Simulation summary

O6RuTeTl in P312, (11-20) face, film thickness 10.5 Å; DFT (r2SCAN); largest local magnetic moment (spin contribution): 0.575 μ_B
CoO6Sr2Tc in I4/m, (100) face, film thickness 8.2 Å; HISS (remark: not the ground state); largest local magnetic moment (spin contribution): 2.967 μ_B
SrV3O8 in C2/m; HISS; largest local magnetic moment (spin contribution): 0.842 μ_B
AuBiO2 in C2/m, neutral Bi-on-Au antisite (site 2 of 2), 32-atom cell; DD-RSH-CAM (remark: doubtful: differences from other cells or methods may come from unequal k-meshes, smearings or other settings); largest local magnetic moment (spin contribution): 0.373 μ_B
F6Rb2Rh in P-3m1; r2SCAN+D3(BJ); largest local magnetic moment (spin contribution): 0.650 μ_B
rutile MoO2, (101) face, film thickness 7.8 Å; DFT (r2SCAN) (remark: doubtful: differences from other cells or methods may come from unequal k-meshes, smearings or other settings); largest local magnetic moment (spin contribution): 0.891 μ_B
Zr4Ti3N7 in P-1, Fe substituting for Ti (site 2 of 2), 1 in 6; HISS; largest local magnetic moment (spin contribution): 3.514 μ_B
Mn2S4Sn in Cmmm; DFT (r2SCAN); largest local magnetic moment (spin contribution): 4.426 μ_B